First-principles data

| compound | symmetry | case | functional | remark | highest optical phonon frequency at Γ [cm-1] |
|---|---|---|---|---|---|
| Sr2Ru4Ge2AsP | Amm2 | -1% biaxial strain in the (100) plane | PBEsol | without LO-TO splitting | 386 |
| Ti3O | Cmcm, no. 63 | - | HSE06 | without LO-TO splitting | 566 |